compound & system & theory & remark & result \\
\hline
reaction Ru(dmpd)2* → Ru(CH3C(CH)CHC(CH2)CH3)(dmpd)* + H* on Ru(0001) precovered with 0.6 dmpd per nm² & 1.59 nm² cell, dmpd: 2,4-dimethylpentadienyl & harmonic transition-state theory on rev-vdW-DF2 & this method missed its lab check on clean surfaces' barriers; any barrier to entering the layer is left out; may be too fast, as any rise to the separated fragments isn't counted & decadic logarithm of the reactive sticking coefficient at 300 °C in the absence of blocking by the layer 0.0 \\
reaction PhMe* → cyclo[C(CH2)CHCHCHCHCH]* + H* on Mo(110) & - & harmonic transition-state theory on RPBE//rev-vdW-DF2 & - & log10 γ at 300 °C, γ = reaction probability per gas-surface collision -0.3 \\
reaction Rh(EtCp)(cod)* → Rh(cyclo[C(CHCH3)CHCHCHCH])(cod)* + H* on Rh(111) precovered with 10.2 H per nm² & 1.57 nm² cell, cod: 1,5-cyclooctadiene & harmonic transition-state theory on optB88-vdW//rev-vdW-DF2 & the same calculation in rev-vdW-DF2 missed its lab check on clean surfaces' barriers; any barrier to entering the layer is left out; may be too fast, as any rise to the separated fragments isn't counted & decadic logarithm of the reactive sticking coefficient at 300 °C in the absence of blocking by the layer 0.0 \\